{"formula": "gaseous mmp", "case": "name: 1-methoxy-2-methyl-2-propoxyl radical", "xc": "binary-encounter-Bethe (BEB) theory on Hartree-Fock orbitals with an ωB97M-V threshold", "remark": "not checked against measurements", "Maxwellian electron-impact ionization rate coefficient at Te = 2 eV [m³/s]": 2.2e-16, "Maxwellian electron-impact ionization rate coefficient at Te = 3 eV [m³/s]": 1.9e-15, "Maxwellian electron-impact ionization rate coefficient at Te = 5 eV [m³/s]": 1.4e-14, "Maxwellian electron-impact ionization rate coefficient at Te = 10 eV [m³/s]": 8.8e-14}